* nickel monosilicide (Pnma, orthorhombic), MnP structure, setting with c > a > b, under uniaxial compressive stress along [100]: DFT (r2SCAN) transverse strain ε_[010] under an applied compressive strain of 0.8% 0.6 %, transverse strain ε_[010] under an applied compressive strain of 2% 1.5 %, transverse strain ε_[010] under an applied compressive strain of 4% 2.8 %, transverse strain ε_[010] under an applied compressive strain of 6% 3.9 %, transverse strain ε_[010] under an applied compressive strain of 8% 5.1 %, transverse strain ε_[010] under an applied compressive strain of 10% 6.2 %
* cubic indium oxide, Si atom occupying an In lattice site next to a vacancy on the O sublattice, charge +3, on the In site with 6 O at 2.13 to 2.23 Å, atom: Si with 4 O at 1.66 to 1.69 Å, part of the defect: r2SCAN ΔSCF (remark: such values missed their lab check; the frozen core may make Si's shifts 10 to 20% too large) Si 2p core-level binding energy shift relative to substitutional Si on the In site in charge state +1 0.15 eV, initial-state contribution to the Si 2p core-level shift relative to substitutional Si on the In site in charge state +1 -0.17 eV, core-hole screening contribution to the Si 2p binding-energy shift with respect to substitutional Si_In with charge +1 0.32 eV
* gas-phase abstraction pathway from IrF₆ + SiH₃ to IrF₅ + SiH₃F: r2SCAN-D4//ωB97X-D3(BJ) (remark: the same calculation in ωB97M-V missed its lab check on transition metals' reaction enthalpies; a ground state's spin is unsure; strong spin-orbit coupling is left out) ΔH_rxn at 298 K -222.4 kJ mol⁻¹
* gaseous BHCl⁺, singlet, cation of: chlorohydridoboron: ωB97X-D3(BJ) Hirshfeld partial charge on boron 0.56 e, Hirshfeld partial charge on hydrogen 0.09 e, Hirshfeld partial charge on chlorine 0.34 e
* gas-phase dissociative electron attachment e⁻ + W(NtBu)(NMe2) → W(NMe2) + NtBu⁻: B2GP-PLYP-D3(BJ)//ωB97X-D3(BJ) (remark: not checked against measurements; a ground state's spin is unsure) 0 K thermochemical threshold energy 5.32 eV
* molybdenum (Im-3m, cubic), free-standing (111) nanofilm (thickness 1.18 nm), 13-atomic-layer film with current flowing along [10-1] at 300 K: RPBE on rescaled r2SCAN geometries (remark: not checked against measurements) ballistic conductance per unit width for a Fermi level shift of -0.2 eV 9.64 G₀/nm, ballistic conductance per unit width for a Fermi level shift of -0.1 eV 9.14 G₀/nm, ballistic conductance per unit width for a Fermi level shift of +0.1 eV 6.98 G₀/nm, ballistic conductance per unit width for a Fermi level shift of +0.2 eV 7.62 G₀/nm
* InGaZnO₄ in a low-density amorphous state at 5.53 g/cm³, O atom (bonded to 1 In, 1 Ga and 1 Zn; 3.54 Å from the defect) at interstitial H (charge +1; as a hydroxyl; nearest metals Zn at 2.5 Å, Ga at 2.5 Å, Zn at 2.5 Å, Ga at 2.7 Å and Zn at 3.0 Å): HSE06 on r2SCAN geometries (remark: such values missed their lab check; a learned potential made the glass) C_Q(¹⁷O) 5.67 MHz
* reaction (MeCp)* + O* → cyclo[C(CH2)CHCHCHCH]* + OH* on Rh(111): harmonic transition-state theory on rev-vdW-DF2 (remark: this method missed its lab check on barriers; the barrier may be too low, as DFT didn't follow the whole path) base-10 logarithm of the per-site forward rate constant in s⁻¹ at 200 °C and unit coverages 2.2, base-10 logarithm of the per-site forward rate constant in s⁻¹ at 300 °C and unit coverages 4.1, base-10 logarithm of the per-site forward rate constant in s⁻¹ at 400 °C and unit coverages 5.3, 300 °C reverse rate constant per site at unit coverages, log10(k/s⁻¹) 2.8
* monolayer MoS₂ with an adsorbed In_5 cluster, no chemical reaction with the support: DFT (PBEsol) (remark: the same calculation in r2SCAN+rVV10 missed its lab check; a larger cell may hold a lower, longer shape) energy of the heaped or upright form less the flat-lying form 0.07 eV
* gas-phase EI fragmentation B(O)H + e⁻ → [BH]⁺ + O + 2e⁻: r2SCAN-D4//ωB97X-D3(BJ) (remark: not checked against measurements) 0 K thermochemical threshold energy 19.21 eV
* ScAu (Pm-3m), r2SCAN structure: LAK + Boltzmann transport with a constant relaxation time (remark: the same calculation in r2SCAN missed its lab check on Hall coefficients for a constant mean free path; the lattice has imaginary phonons at 295 K in one or more functionals) weak-field ordinary Hall coefficient at 295 K 0.366 ×10⁻¹⁰ m³/C
* amorphous Al3O3N, one Ar atom, at one cell's lowest site, centred 2.08 Å from the nearest atom of the undisturbed glass, closest contact Ar to Al 2.39 Å: r2SCAN+rVV10 (remark: not checked against measurements; a learned potential made the glass) solution energy E_sol (gas-phase reference, negative = bound) 2.23 eV, ZPE correction to E_sol 0.04 eV
* In-Ga-Zn oxide (amorphous, 1:4:1 metal atomic ratio), O atom (neighbours Ga at 1.87 Å (which has 4 O), Ga at 1.95 Å (4 O), Ga at 2.14 Å (5 O), Ga at 2.30 Å (6 O); 3.93 Å from the defect) at an O vacancy holding one H (charge +1; as H on metal; the missing O was bonded to 1 In and 2 Ga; nearest metals Ga at 1.9 Å, In at 2.5 Å, Ga at 2.9 Å, Ga at 2.9 Å and Ga at 3.3 Å): LAK ΔSCF on r2SCAN geometries (remark: not checked against measurements; a learned potential made the glass; without the cell's charged background, about 0.2 eV higher per unit of positive charge) oxygen 1s core-level binding energy minus its mean value in the film without defects 0.20 eV
* a-MoO₃ with 4.1 OH/nm² (Mo native oxide model), reaction Hf(NMe2)4 → Hf(NMe2)3* + NMe2* (Hf(NMe2)4 = tetrakis(dimethylamido)hafnium) at a full inhibitor layer of acetic acid (bound by AcOH + OH* → C2H3O2* + H2O; 4.1 per nm²), less one molecule per cell,, simulation cell cross-section 1.46 nm²: optB88-vdW//r2SCAN+rVV10 (remark: not checked against measurements; from a constrained structure, not a true saddle; its electronic state is in doubt; one patch of a glass that a learned potential made; the reference layer relaxed to a lower form) E_TS − E_IS, with the adsorbed state as initial state (IS) 0.29 eV
* ZrO2 (P42/nmc), interstitial Mn: DFT (r2SCAN) (remark: this charge state isn't settled) QTAIM charge of the Mn atom with the defect in the 0 charge state 0.85 e, QTAIM charge of the Mn atom with the defect in the -1 charge state 0.77 e
* dissociative electron ionisation of an isolated PBr₂ molecule giving neutral PBr, Br⁺ and 2 outgoing electrons: B2GP-PLYP-D3(BJ)//ωB97X-D3(BJ) (remark: not checked against measurements) 0 K thermochemical threshold energy 14.30 eV
* single In atom adsorbed on graphene: r2SCAN+rVV10 (remark: this method missed its lab check on metal adatoms) adatom adsorption energy, E_ads = E(slab+atom) − E(slab) − E(atom) -0.863 eV
* amorphous SiO2 with 4.1 OH per nm², reaction O-H* + MoO2Cl2 → O-MoO2Cl* + HCl at a full inhibitor layer of HCOOH (bound by HCOOH + OH* → CHO2* + H2O; 4.1 per nm²), less one molecule per cell,, 1.45 nm² cell: optB88-vdW//r2SCAN+rVV10 (remark: not checked against measurements; one patch of a glass that a learned potential made; the slab has a lower form) energy of the transition state with respect to the separated reactants 0.28 eV, E_TS − E_IS, with the adsorbed state as initial state (IS) 1.35 eV, final-state energy with products adsorbed, relative to reactants at infinite separation -0.21 eV, ΔE_rxn (separated reactants → separated products) 0.25 eV
* In-Ga-Zn oxide (amorphous, 10:1:1 metal atomic ratio), O atom (bonded to 2 In and 1 Ga at 1.85 to 2.23 Å), quenched sample no. 3, free of defects: HSE06 on r2SCAN geometries (remark: such values missed their lab check; a learned potential made the glass) C_Q(¹⁷O) 3.87 MHz
* titanium disilicide (Fddd, orthorhombic), vacancy-assisted Fe migration, Ti-site substitutional–vacancy pair, vacancy also on the Ti site, a shortest and c longest axis: PBEsol on r2SCAN geometries (remark: the same calculation in r2SCAN missed its lab check; an upper bound; a lower path may be missing) Q at fixed vacancy concentration 3.66 eV
* MFM capacitor at V = 0 (film: Pca21 HfO₂ (001), both electrodes: Mo (110)), body-centred cubic Mo strained onto a film of 8 cation planes, atomically abrupt contacts, single-domain state, zero of polarisation at cubic fluorite: RPBE on r2SCAN+rVV10 geometries (remark: the same calculation in HSE06 missed its lab check) electron barrier Φ_e at the interface with negative bound polarization charge 1.87 eV, E_C − E_F at the interface that the polarisation points towards 2.08 eV, p-type Schottky barrier with polarisation pointing away from the interface 2.71 eV, p-type SBH (polarization into the interface) 2.50 eV
* gas-phase dissociation MoCl(OEt) → MoCl + OEt: PBE0-D3(BJ)//ωB97X-D3(BJ) (remark: not checked against measurements; a structure keeps a stray imaginary mode) ΔE_diss(0 K) 3.41 eV
* addition channel of the gas-phase MoOF₄ + HI reaction leading to Mo(OH)F₄I: PW6B95-D3(BJ)//ωB97X-D3(BJ) (remark: not checked against measurements) ΔH_rxn at 298 K 59.8 kJ mol⁻¹
* clean TiN(100) surface, ordered monolayer of the carboxylic acid C5H10O2 (R-COOH → RCOO* + ½ H2, R = butyl), Γ = 3.74 molecules nm⁻², 1/cell: optB88-vdW on rev-vdW-DF2 geometries (remark: this kind of calculation missed its lab check; such changes were mostly too negative; noisy by about 0.05 eV) work-function modification Δϕ due to the coating 0.20 eV
* scandium trialuminide, (112) face, L12 structure, unreconstructed, vicinal to (111), second lowest-energy edge termination in PBEsol at midway chemical potentials, whose least coordinated atom is Al with 7 neighbours, with 0.33 fewer Sc atoms per period than the crystal and its terraces would have: DFT (PBEsol) (remark: not checked against measurements) E_surf (chemical potentials midway between the pure elements' limits) 1.68 J m⁻²
* Mn_S in free-standing monolayer 2H-WS₂: hybrid DFT (HSE06) (remark: such values missed their lab check) (+/0) thermodynamic transition level above the valence band edge 0.31 eV, (+/0) thermodynamic transition level below the conduction band edge 2.05 eV, defect level ε(+1/0) with respect to the vacuum level -5.80 eV, (0/-) thermodynamic transition level above the valence band edge 2.20 eV, (0/-) thermodynamic transition level below the conduction band edge 0.16 eV, defect level ε(0/-1) with respect to the vacuum level -3.92 eV
* aqueous cleavage of the Si-Si bond of SiH(NH2)2-SiH3 (a cluster model of silicon-rich nitride) by OH⁻, 3 additional explicit water molecules, 1 M etchant, associative mechanism: ωB97M-V/SMD//B3LYP-D4 (remark: this method missed its lab check) overall free-energy barrier ΔG‡ (25 °C, largest climb from the reactants or any earlier minimum) 43.9 kJ mol⁻¹, log10 of the pseudo-first-order Eyring rate constant per bond in s⁻¹ at 25 °C and 1 mol/L etchant 5.1, Eyring log(k_2/M⁻¹ s⁻¹) per bond at 25 °C and infinite dilution 5.1
* pre-reaction complex for MoOCl₄ + Si(O)(OSiH₃)₂ → MoO(OSiCl(OSiH₃)₂)Cl₃ in the gas phase, singlet; second reactant: a molecular model of a silanone, which is an Si=O; surface modeled: silica: ωB97M-V//ωB97X-D3(BJ) (remark: not checked against measurements) relative enthalpy at 298 K (vs. separated reactants) -72.0 kJ mol⁻¹
* reaction Ru(Me-amd)2(CO)2(g) + 4 Zn(C2H5)2(g) → Ru(s) + 4 Zn(g) + 10 C2H4(g) + 4 HCN(g) + 2 CO(g) + 7 H2(g), Me-amd: N,N'-dimethylacetamidinate: rev-vdW-DF2 (remark: this method missed its lab check, putting depositions too far uphill) electronic contribution to the reaction energy 18.17 eV, Δ_rG at 200 °C, p_i = 1 bar for every gas 1.81 eV, Δ_rG at 300 °C, p_i = 1 bar for every gas -1.10 eV, Δ_rG at 400 °C, p_i = 1 bar for every gas -4.01 eV
* hydroxylated monoclinic HfO₂(-111) surface (2.3 terminal OH/nm², 2.3 bridging OH/nm²), N atom (bonded to H and 2 Si, and to Hf of the surface; donating an H bond to O) of intact adsorbed SiMe3(NHSiMe3), 0.76 nm⁻² coverage: PBEsol ΔSCF on r2SCAN+rVV10 geometries (remark: its lab check passed, but had no case like this) N 1s XPS peak position on a binding-energy scale zeroed at the adsorbate-free surface's vacuum level and calibrated with one measured line 403.25 eV
* In-Ga-Zn oxide (amorphous, 5:1:3 metal atomic ratio), O atom (neighbours Zn at 1.92 Å (which has 4 O), Ga at 1.94 Å (5 O), In at 2.19 Å (5 O), In at 2.35 Å (6 O); 3.21 Å from the defect) at an O vacancy (charge +2; the missing O was bonded to 1 Ga and 2 Zn; nearest metals Zn at 2.4 Å, Ga at 2.5 Å, Zn at 2.7 Å, Zn at 3.0 Å and Zn at 3.4 Å), spectrum broadened by 1 eV, photon energies calibrated using the experimental ZnO peak: r2SCAN with half a core hole (remark: not checked against measurements; a learned potential made the glass; includes a lasting rearrangement of the glass) O K-edge XAS peak cross-section (1st of 4 peaks) 0.98 Mb, O K-edge XAS peak cross-section (peak 2 of 4) 0.87 Mb, O K-edge XANES intensity at the top of peak 3 of 4 (as a cross section) 0.89 Mb, O K-edge NEXAFS peak height (absolute cross section, 4th of 4 peaks) 0.91 Mb
* conversion of HF and GaCl₂(AsH₂)(H₂O) to AsH₃ and GaFCl₂(H₂O) in an aqueous medium, undissociated species, c = 1 mol/L, pure H2O as implicit solvent only: PBE0-D3(BJ)/SMD//B3LYP-D4 (remark: checked against only a few measurements; the continuum hydrates HF too weakly) ΔG at 25 °C -19.8 kJ mol⁻¹